First-principles data

[r²SCAN with HSE06 band edges] lithium orthothioborate (Li3BS3) (Pnma, No. 62), Cr on the Li site, Wyckoff 8d, x = 0.17, y = 0.51, z = 0.6 (remark: further charges may be stable): zero phonon line (hole capture at charge 0) = 2.27 eV, relaxation energy (hole capture at charge 0) = 0.66 eV, mean phonon energy (hole capture at charge 0) = 42 meV, lower bound on the Huang Rhys factor (hole capture at charge 0) = 15.8, classical barrier to nonradiative capture (hole capture at charge 0) = 0.97 eV, emission peak if radiative (hole capture at charge 0) = 1.60 eV